1. tetragonal MnTe<sub>4</sub>Zn<sub>3</sub> (P-42m): r2SCAN electron effective mass 0.63 mₑ
2. orthorhombic HfS<sub>4</sub>Sr<sub>2</sub> (Pbam): r2SCAN+D3(BJ) electron effective mass 0.59 mₑ
3. tetragonal MnSe<sub>2</sub>Zn (P-4m2): HSE06 (remark: not the ground state) electron effective mass 0.20 mₑ
4. monoclinic Pb<sub>2</sub>SnTe<sub>4</sub>Zn (Pm): TASK electron effective mass 0.36 mₑ